Calculated properties

1. β-Si3N4(0001) covered with NH2 (6.0 nm⁻²) and NH (6.0 nm⁻²), band of the twist of NH2 bonded to Hf and Si (mixed with the wag of NH2 bonded to Hf and Si; the higher in wavenumber of 2 such; one mode per cell) at the reacting site before the step N-HfCl(NH2)2* + NH3 → N-Hf(NH2)3* + HCl (earlier: HfCl4 binds at N-H and loses Cl as HCl, then NH3 replaces the grafted group's Cl with NH2, releasing HCl (twice)), computational cell 1.5 nm² in area: rev-vdW-DF2 (remark: such values missed their lab check in r2SCAN+rVV10) harm. freq. 1040 cm⁻¹
2. zinc blende InP in F-43m, O atom occupying a P lattice site (OP), 0 charge state, Td symmetry: RPBE at r2SCAN's lattice (remark: may depend on the cell's size and k-points) interatomic distance d_O–In from the defect O, averaged over 4 adjacent In atoms 2.329 Å